{"formula": "tetragonal GdSnS", "sg": "P4/nmm, #129", "xc": "optB86b-vdW+U", "D(E) averaged from about 0.2 eV below to about 0.2 eV above EF [states/eV per atom]": 0.419, "spin polarisation in the vicinity of the Fermi level [%]": -10.50, "largest on-site spin moment [Bohr magnetons]": 6.886}
{"formula": "CrSi2-type tantalum digermanide", "case": "+2.25% [0001]/[1-100] shear strain", "xc": "EV93", "D(E) averaged from about 0.2 eV below to about 0.2 eV above EF [states/eV per atom]": 0.369}
{"formula": "tetragonal Pd3CuIn2", "sg": "P4/mmm, #123", "xc": "hybrid DFT (HSE06)", "D(E) averaged from about 0.2 eV below to about 0.2 eV above EF [states/eV per atom]": 0.302}
{"formula": "tetragonal MnPt5Fe2", "sg": "I4/mmm, #139", "xc": "BLYP", "remark": "not the ground state", "D(E) averaged from about 0.2 eV below to about 0.2 eV above EF [states/eV per atom]": 0.929, "spin polarisation in the vicinity of the Fermi level [%]": -24.65, "largest on-site spin moment [Bohr magnetons]": 3.590}
{"formula": "V2W2C3", "sg": "Imm2", "xc": "DFT (r2SCAN)", "D(E) averaged from about 0.2 eV below to about 0.2 eV above EF [states/eV per atom]": 0.529}
{"formula": "trigonal Zr2TiNbN4", "sg": "P3m1, #156", "xc": "r2SCAN+SOC", "D(E) averaged from about 0.2 eV below to about 0.2 eV above EF [states/eV per atom]": 0.400}
{"formula": "orthorhombic Co3Ga2Ge2", "sg": "Immm, #71", "xc": "HSE03", "D(E) averaged from about 0.2 eV below to about 0.2 eV above EF [states/eV per atom]": 0.316}
{"formula": "cubic Nb3Fe", "sg": "Fm-3m, #225", "case": "in the unit cell of Nb3Ru", "xc": "HISS", "D(E) averaged from about 0.2 eV below to about 0.2 eV above EF [states/eV per atom]": 0.589, "spin polarisation in the vicinity of the Fermi level [%]": -38.40, "largest on-site spin moment [Bohr magnetons]": 3.116}
{"formula": "orthorhombic Ge5Si2C", "sg": "Cmm2, #35", "xc": "AM05", "D(E) averaged from about 0.2 eV below to about 0.2 eV above EF [states/eV per atom]": 0.081}
{"formula": "tetragonal Fe4Pd5", "sg": "I4/mmm, #139", "xc": "WC", "D(E) averaged from about 0.2 eV below to about 0.2 eV above EF [states/eV per atom]": 1.032, "spin polarisation in the vicinity of the Fermi level [%]": -62.23, "largest on-site spin moment [Bohr magnetons]": 2.908}
{"formula": "cubic RuPtGaGe", "sg": "F-43m, #216", "xc": "DFT (r2SCAN)", "D(E) averaged from about 0.2 eV below to about 0.2 eV above EF [states/eV per atom]": 0.979, "average vF [10⁵ m/s]": 3.088, "isotropically averaged Drude plasma energy [eV]": 5.694, "orientationally averaged ρλ figure of merit [10⁻¹⁶ Ω m²]": 8.393}
{"formula": "monoclinic Al2Cu", "sg": "C2/m, #12", "xc": "DFT (LDA)", "D(E) averaged from about 0.2 eV below to about 0.2 eV above EF [states/eV per atom]": 0.300}